Computed values

| compound | symmetry | theory | superconducting transition temperature from anisotropic Eliashberg theory [K] |
|---|---|---|---|
| Zr$_3$Li$_2$N$_4$ | R$\bar{3}$m | anisotropic Eliashberg theory in PBEsol | 13.1 |
| La3Mg | P4/mmm | anisotropic Eliashberg theory in PBEsol | 7.5 |